DFT results

Sb2SeTe2 (R3m, rhombohedral), atomically thin sheet, 2L by HSE06@PBE (remark: doubtful) → ionization energy 4.50 eV
SnGeSeTe (Pm, monoclinic), atomically thin sheet, 1-layer by DFT-LDA (remark: doubtful) → ionization energy 4.95 eV
Ti2N2ClBr (Pmm2, orthorhombic), atomically thin sheet, 1-layer by DFT-LDA (remark: doubtful) → ionization energy 6.17 eV
ullmannite-type PdSbS, (001)-oriented surface, 12.5 Å slab by GGA-PBEsol → ionization energy 4.82 eV
mercury zinc selenide (Hg4ZnSe5) (R3m, rhombohedral), (11-20)-oriented surface, 4.4 Å slab by revTPSS → ionization energy 5.55 eV
zircon-type yttrium arsenate, (110)-oriented surface, 5.0 Å slab by HSE06@PBE → ionization energy 8.88 eV
Tl2BiSbSe4 (C2/m, monoclinic), (010)-oriented surface, 8.4 Å slab by DFT-LDA → ionization energy 4.80 eV
MgC2 (I4/mmm), (001) surface, 11.2 Å film by r²SCAN → ionization energy 7.03 eV
SiSn (Imm2, orthorhombic), (100)-oriented surface, 8.4 Å layer with hydrogen surface passivation by GGA-PBEsol → ionization energy 4.53 eV
MgHgS2 (R3m), (11-20) surface, 6.1 Å film by HSE06@PBE → ionization energy 6.47 eV
Sc2Ge2Se5 (P-3m1, trigonal), atomically thin sheet, 2L by rev-vdW-DF2 → ionization energy 5.99 eV
strontium magnesium nitride (SrMg2N2) (P-3m1, trigonal), (11-20)-oriented surface, 7.3 Å slab by PBE0@PBE → ionization energy 4.51 eV